First-principles data

According to optB88-vdW//rev-vdW-DF2, the reaction Mo(CO)6* → Mo(CO)5* + CO* on Mo(110) precovered with 11.4 O per nm² (1.75 nm² cell) (remark: the same calculation in rev-vdW-DF2 missed its lab check on clean surfaces' barriers; the layer rearranges into a higher form than its reference, and a lower one may exist; the layer has a lower arrangement that the search missed) has an activation barrier from the adsorbed reactant of 0.51 eV.

At the optB88-vdW//rev-vdW-DF2 level, the reaction Ru(acac)3* → Ru(CH3C(O)CHC(CH2)O)(acac)2* + H* on Ru(0001) precovered with 1.3 acac per nm² (1.59 nm² cell, acac: acetylacetonate) (remark: the same calculation in rev-vdW-DF2 missed its lab check on clean surfaces' barriers) shows an activation barrier from the adsorbed reactant of 0.11 eV and an energy of the transition state less that on the clean surface, both relative to the gas of 0.58 eV.